Computed values

We ran r2SCAN+rVV10 on a bilayer of ZrSSe (Se-Zr-S from the bottom) on PtSe2 in AbC BaC stacking (sites lettered from the bottom, anions in capitals, strained to a common lattice) (remark: not checked against measurements) and found that its valence band maximum relative to the vacuum above (at 0.21 of the way from Γ to K) is -5.868 eV, its share of the valence band maximum on layer 1 from the bottom is 81 %, its share of the valence band maximum on layer 2 from the bottom is 19 %, its conduction band minimum relative to the vacuum above (at M) is -5.187 eV, its share of the conduction band minimum on layer 1 from the bottom is 1 % and its share of the conduction band minimum on layer 2 from the bottom is 99 %.

We ran r2SCAN+rVV10 on a bilayer of MoSiGeN4 (N-Ge-N-Mo-N-Si-N from the bottom) on MoSi2N4 in AbBcBbA BaAcAaB stacking (site order bottom to top, uppercase = anion, coherently strained layers) (remark: not checked against measurements) and found that its valence band maximum relative to the vacuum above (at Γ) is -4.735 eV, its share of the valence band maximum on layer 1 from the bottom is 98 %, its share of the valence band maximum on layer 2 from the bottom is 2 %, its conduction band minimum relative to the vacuum above (at K) is -3.679 eV, its share of the conduction band minimum on layer 1 from the bottom is 0.00 % and its share of the conduction band minimum on layer 2 from the bottom is 100 %.

We ran r2SCAN+rVV10 on SnSSe (S-Sn-Se upward) on ZrSe2, AbC AcB stacked heterobilayer (site order bottom to top, uppercase = anion, coherently strained layers) (remark: not checked against measurements) and found that its valence band maximum relative to the vacuum above (at Γ) is -5.620 eV, its share of the valence band maximum on layer 1 from the bottom is 100 %, its share of the valence band maximum on layer 2 from the bottom is 0.00 %, its conduction band minimum relative to the vacuum above (at M) is -5.130 eV, its share of the conduction band minimum on layer 1 from the bottom is 1 % and its share of the conduction band minimum on layer 2 from the bottom is 99 %.

We ran DFT-LDA on a bilayer of GaSe-type GaInS2 (S-In-Ga-S from the bottom) on HfSe2 in AbC BccB stacking (site order bottom to top, uppercase = anion, coherently strained layers) (remark: not checked against measurements) and found that its valence band maximum relative to the vacuum above is -5.222 eV and its conduction band minimum relative to the vacuum above is -4.973 eV.

When a bilayer of GaSe-type Ga2SeTe (Te-Ga-Ga-Se from the bottom) on SnSe2 in AbC AbbA stacking (site order bottom to top, uppercase = anion, coherently strained layers) is calculated with r2SCAN+rVV10 (remark: not checked against measurements; rough, as the gap is nearly or fully closed), the valence band maximum relative to the vacuum above (at Γ) is -5.509 eV, the share of the valence band maximum on layer 1 from the bottom is 0.00 %, the share of the valence band maximum on layer 2 from the bottom is 100 %, the conduction band minimum relative to the vacuum above (at M) is -5.458 eV, the share of the conduction band minimum on layer 1 from the bottom is 95 % and the share of the conduction band minimum on layer 2 from the bottom is 5 %.

When a bilayer of GaSe-type Ga2SSe (Se-Ga-Ga-S from the bottom) on GaSe in AbbA CaaC stacking (sites lettered from the bottom, anions in capitals, strained to a common lattice) is calculated with optB86b-vdW (remark: not checked against measurements), the valence band maximum relative to the vacuum above is -5.945 eV and the conduction band minimum relative to the vacuum above is -4.384 eV.

We ran rev-vdW-DF2 on a bilayer of GaSe-type GaInS2 (S-Ga-In-S from the bottom) on PtSe2 in AbC AccA stacking (site order bottom to top, uppercase = anion, coherently strained layers) (remark: not checked against measurements) and found that its valence band maximum relative to the vacuum above is -5.989 eV and its conduction band minimum relative to the vacuum above is -4.755 eV.

When a parallel bilayer of GaSe-type AlSe on GaSe in AbbA BccB stacking (site order bottom to top, uppercase = anion, coherently strained layers) is calculated with optB86b-vdW (remark: not checked against measurements), the valence band maximum relative to the vacuum above is -5.684 eV and the conduction band minimum relative to the vacuum above is -4.053 eV.

When a parallel bilayer of H-WTe2 on PtS2 in AbC BcB stacking (site order bottom to top, uppercase = anion, coherently strained layers) is calculated with rev-vdW-DF2 (remark: not checked against measurements), the valence band maximum relative to the vacuum above is -4.949 eV and the conduction band minimum relative to the vacuum above is -4.435 eV.